Simulation summary

monoclinic Cs$_2$RbGaF$_6$ in C2/m by DFT-PBEsol -> bulk modulus K 37 GPa